Simulation summary

[transition-state theory on optB88-vdW//r²SCAN+rVV10] model native oxide of W: a-WO₃, 4.1 OH nm⁻², reaction Hf(NO3)4 → Hf(NO3)3* + NO3*, 1.46 nm² supercell, gas pressure 10 Pa (remark: r2SCAN+rVV10 missed its lab check on sticking probabilities; one patch of a glass that a learned potential made; the saddle covers only part of the step; with estimated vibrations): log10 of the surface reaction rate constant relative to the adsorbed state, k in s⁻¹, T = 250 °C = 7.0
[CCSD(T)//ωB97X-D3(BJ)] gas-phase ion-pair formation e⁻ + Si2 → Si⁺ + Si⁻ + e⁻, parent molecule: disilicon (remark: not checked against measurements): minimum energy thermochemically required for the reaction at 0 K = 9.92 eV
[r²SCAN+rVV10] In-doped tetragonal (P42/nmc) Hf₀.₅Zr₀.₅O₂ with In on 18.8% of cation sites and compensating vacancies on 4.69% of O sites, unstressed, disorder represented by a single Hf₁₃Zr₁₃In₆O₆₁ quasirandom cell (remark: not checked against measurements; the tetragonal cell is distorted, and is tetragonal only on average; nearer to cubic than to tetragonal): average ion-clamped dielectric constant ε∞ = 4.81
[r²SCAN with half a core hole] amorphous In-Ga-Zn-O (In:Ga:Zn = 1:3:2), O atom (of those within 4 Å) whose 1s level changes most at an O vacancy (charge +2) (remark: such values missed their lab check; a learned potential made the glass; some sites include a lasting rearrangement of the glass): standard deviation (1σ) of the O K-edge absorption centroid shift over 16 sites = 0.30 eV, shift in the centre of gravity of the O K-edge absorption with respect to the same atom in the absence of the defect, mean across the 5 sites with 2 Ga and 1 Zn bonded neighbours = -0.15 eV, shift of the centroid of the O K-edge absorption (relative to the same atom without the defect, mean over the 3 sites where it's bonded to 3 Ga) = -0.06 eV, shift of the centroid of the O K-edge absorption (relative to the same atom without the defect, mean over the 3 sites where it's bonded to 1 In, 2 Ga and 1 Zn) = -0.19 eV
[rev-vdW-DF2//r²SCAN+rVV10] non-crystalline SiO₂ with 4.1 surface OH groups per square nanometer, (cyclopentadienyl)trimethoxohafnium adsorbed on a full inhibitor layer of bis(dimethylamino)dimethylsilane (bound by SiMe2(NMe2)2 + H* → SiC4H12N* + C2H7N; 2.1 per nm²), 1.45 nm² periodic slab model (remark: not checked against measurements; one patch of a glass that a learned potential made; the slab has a lower form): adsorption energy of the intact molecule, negative when bound = -0.61 eV
[harmonic transition-state theory on r²SCAN+rVV10//rev-vdW-DF2] dissociation of adsorbed SiClCH₂CHCH₂ into adsorbed SiCH₂CHCH₂ and an adsorbed Cl atom on Ni-terminated δ-Ni₂Si(100) (axes b < a < c) (remark: the same calculation in rev-vdW-DF2 missed its lab check on barriers): decadic logarithm of the forward rate coefficient in s⁻¹ at 200 °C = 9.5, decadic logarithm of the forward rate coefficient in s⁻¹ at 300 °C = 10.1, decadic logarithm of the forward rate coefficient in s⁻¹ at 400 °C = 10.5, log₁₀(k_−1/s⁻¹), reverse step, per site with θ = 1 for each reacting adsorbate, T = 300 °C = 7.5
[r²SCAN-D4//ωB97X-D3(BJ)] gas-phase dissociation MoMeCl5 → MoMeCl4 + Cl (remark: not checked against measurements): D_0 = 1.56 eV
[PBEsol on rescaled r²SCAN geometries] molybdenum phosphide (No. 187), self-supporting film (orientation (0001), thickness 0.8 nm), 5 atomic layers, Mo-terminated on both sides, ordered H adlayer of 5.5 atoms/nm² on the top surface (remark: not checked against measurements): E_ads per H atom (vs. ½ H₂, negative = exothermic, ZPE excluded) = -1.01 eV
[ωB97M-V/C-PCM//B3LYP-D4] cleavage of the Si–H bond in the SiGe cluster model Si(GeH₃)(OH)₂–H by HF in aqueous solution, 3 additional explicit water molecules, 1 M etchant, associative pathway, not the lowest path found (remark: this method missed its lab check; a structure keeps a stray imaginary mode): Gibbs free energy of activation ΔG‡ at 25 °C for the greatest climb from the reactants or any previously reached minimum = 75.9 kJ mol⁻¹
[LDA] monoclinic ZrO₂, space group P21/c, doped with potassium (6.25% of cation sites) and containing 4.69% compensating oxygen vacancies, unstressed, disorder represented by a single Zr₃₀K₂O₆₁ quasirandom cell: mean static dielectric constant at fixed strain = 18.9, lowest principal static dielectric constant at constant strain = 15.7, intermediate principal component of the static permittivity tensor (clamped) = 20.1, largest principal static relative permittivity ε^S = 20.9
[HSE06 on r²SCAN geometries] InGaZnO₄ in a low-density amorphous state at 5.53 g/cm³, In atom (bonded to 5 O; 3.46 Å from the defect) at interstitial H (charge -1; as H on metal; nearest metals In at 1.8 Å, In at 2.1 Å, Zn at 2.9 Å, In at 3.4 Å and In at 3.5 Å) (remark: such values missed their lab check, which had only other elements; a learned potential made the glass; usually not the lowest form at this charge): QCC C_Q for In-115 = -139 MHz
[HSE06] peroxide defect (q = +2) formed by hole self-trapping in amorphous In-Zn oxide with In:Zn = 1:3 (remark: a learned potential made the glass; not checked against measurements, and a related check on crystals missed): site-to-site spread (1σ) in the +2/0 transition level for sites at the top of the valence band = 0.25 eV, site-to-site standard deviation of the +2/0 thermodynamic transition level measured from the valence band maximum (sites at the valence band edge) = 0.21 eV
[r²SCAN + Boltzmann transport] atomic oxygen adsorbed on the Mo–Si termination of A15-structured Mo₃Si(100) at one atom per cell, surface unit cell of area 95 Å² (remark: this method missed its lab check on pure metals): complement of the specularity parameter, 1 - p (0 for specular scattering) = 0.350, excess resistivity × film thickness per surface, thick-film limit, mean over current directions = 6.99 μΩ cm nm, (ρ − ρ_bulk)·t per surface of a thick film (current along the lower-ρ of two perpendicular surface axes) = 6.80 μΩ cm nm, size-effect resistivity increment times thickness for each surface of a thick film, current parallel to the more resistive of two mutually perpendicular surface axes = 7.16 μΩ cm nm, cross section for diffuse scattering per defect = 23.1 Å², added resistivity × thickness versus the clean surface, scaled to one defect per nm² = 4.62 μΩ cm nm
[ωB97M-V/C-PCM//B3LYP-D4 with no outer waters] the aqueous equilibrium [Pd(H2O)4]²⁺ + C6H5N3 ⇌ [Pd(C6H5N3)(H2O)3]²⁺ + H2O, ligand, in any protonation state: benzotriazole (remark: the same calculation in ωB97M-V/SMD missed its lab check): lg K for complex formation at 25 °C = 9.9
[ωB97M-V/SMD//B3LYP-D4] first transition state (TS1) along the pathway by which HCl breaks the In–As bond of InCl₂(H₂O)-AsH₂ (a cluster representing InAs) in water, 3 further explicit waters, etchant at 1 mol/L, its parts already together, a path on which the metal first binds the new group; at this point: In-Cl forms: Wiberg index of the scissile In–As bond to the leaving group = 0.96, IAO charge on the central In atom = 0.95 e, IAO partial charge of the leaving arsenic atom = -0.10 e, Wiberg index for the partially formed In-Cl bond = 0.21
[PBE0-D3(BJ)//ωB97X-D3(BJ)] the gas-phase dissociative electron attachment e⁻ + GeCl3(NEtMe) → GeCl2(NEtMe)⁻ + Cl (remark: not checked against measurements): minimum energy thermochemically required for the reaction at 0 K = 0.81 eV
[transition-state theory on rev-vdW-DF2//r²SCAN+rVV10] bare W(110), tetrakis(dimethylamido)hafnium adsorbed on a full inhibitor layer of methanesulfonic acid (bound by MeSO3H → CH3SO3* + ½ H2; 6.1 per nm²), 1.48 nm² cell (remark: not checked against measurements; with estimated vibrations): log10 of the first-order rate constant for molecular desorption in s⁻¹ at 150 °C = 12.6
[r²SCAN with semicore states] amorphous In-Ga oxide (In:Ga = 1:2), O atom (bonded to 3 Ga at 1.86 to 1.92 Å), defect-free, quenched sample 1 (remark: such values missed their lab check; a learned potential made the glass): C_Q(¹⁷O) = 4.94 MHz
[PBEsol on r²SCAN+rVV10 geometries] ferroelectric o-phase (Pca21) Hf₀.₅Zr₀.₅O₂ (001) layer between two grounded Mo (110) contacts, 8 cation layers thick, ordered alloy, bcc Mo strained to match the film, abrupt interfaces, single domain, polarization relative to cubic fluorite, 1/2 extra O per outermost cation at the top interface, P pointing toward that interface (remark: the same calculation in HSE06 missed its lab check): electron barrier Φe at the interface with negative bound polarization charge = 1.34 eV, Schottky barrier for electrons ΦBn (P toward the contact) = 1.27 eV, p-type SBH (polarization away from the interface) = 2.70 eV, hole barrier Φh at the interface with positive bound polarization charge = 2.77 eV
[CCSD(T)//PBE0-D3(BJ)] the gas-phase reaction Ge(OMe)2 → GeH(OMe) + HCHO (remark: not checked against measurements; the saddle lies below the separated products): one-step activation enthalpy at 298 K = 169.9 kJ mol⁻¹
[PBE0-D3(BJ)/SMD//B3LYP-D4] Si–O bond cleavage in Si(OSiH₃)F₂-OSiH₃ (a cluster model of SiO₂) by HF₂⁻ in aqueous solution, microsolvated by 3 extra waters, 1 mol/L etchant, associative route (remark: this method missed its lab check): Gibbs free energy of association of the separated reactants into the reactant complex at 25 °C = 32.3 kJ mol⁻¹, relative free energy ΔG of the adduct IM1 at 25 °C (separated reactants taken as zero) = 9.6 kJ mol⁻¹, ΔG‡ of TS2 measured from the separated reactants at 25 °C (Si–F formation with 3 H transfers) = 39.4 kJ mol⁻¹, G(INT2, adduct) − G(separated reactants) at 25 °C = 10.4 kJ mol⁻¹, G(INT3, adduct) − G(separated reactants) at 25 °C = 9.6 kJ mol⁻¹, G(TS3, Si-O breaking) − ΣG(isolated reactants) at 25 °C = 18.9 kJ mol⁻¹
[ωB97M-V//ωB97X-D3(BJ)] gas-phase dissociation SiMeEt⁺ → SiMe⁺ + C2H5 (remark: not checked against measurements): D(0 K) = 2.19 eV
[LAK with a full core hole on r²SCAN geometries] amorphous In-Ga-Zn-O (In:Ga:Zn = 1:1:2), O atom (neighbours Zn at 1.98 Å (which has 3 O), In at 2.08 Å (6 O), In at 2.16 Å (6 O); 3.37 Å from the defect) at an O vacancy (charge 0; the missing O was bonded to 1 In and 2 Zn; nearest metals In at 1.8 Å, Zn at 1.8 Å, Zn at 2.2 Å, Zn at 2.8 Å and In at 3.4 Å), 1 eV smearing, energy calibration from the experimental ZnO peak position (remark: not checked against measurements; a learned potential made the glass): O K-edge absorption intensity at the top of peak 1 of 3 (as a cross section) = 0.81 Mb, oxygen K-edge photoabsorption cross section at peak 2 of 3 = 0.76 Mb, photoabsorption cross-section σ at the 3rd of 3 O K-edge peaks = 0.57 Mb
[optB88-vdW//r²SCAN+rVV10] clean molybdenum (110) surface, methoxo(methyl)bis(methylcyclopentadienyl)hafnium adsorbed, 1.12 nm² periodic slab model (remark: not checked against measurements; crowded by its periodic images; the adsorbed molecule has a nearly broken bond): adsorption energy of the intact molecule, negative when bound = -2.35 eV